rhombohedral La2(CN2)3 (space group R-3c), temperature: 300
functional: r²SCAN
r2SCAN-BTE phonon thermal conductivity at room temperature, maximised over all directions: 2.10 W/mK
isotope-pure κ_ph at room temperature, averaged over directions (BTE, r2SCAN): 1.37 W/mK
four-phonon scattering rate of heat-carrying phonons normalized to their total rate at room temperature (Boltzmann equation, r2SCAN functional): 48.0 %
phonon mean-free-path at a normalised accumulated thermal conductivity of 0.5 at room temperature (Peierls–Boltzmann equation, r²SCAN): 7.9 nm
lattice thermal conductivity along the a axis at room temperature from the Boltzmann transport equation with r2SCAN: 1.01 W/mK
κ_L along b at room temperature (r2SCAN, phonon BTE): 1.01 W/mK

orthorhombic Hf3MoN6 (space group Cmc2_1)
functional: r²SCAN
r2SCAN-BTE phonon thermal conductivity at room temperature, maximised over all directions: 7.32 W/mK

orthorhombic LiGaTeS (space group I2_12_12_1)
functional: r²SCAN
r2SCAN-BTE phonon thermal conductivity at room temperature, maximised over all directions: 5.87 W/mK

monoclinic Sr2Pb3O8 (space group C2/m)
functional: r²SCAN
r2SCAN-BTE phonon thermal conductivity at room temperature, maximised over all directions: 6.71 W/mK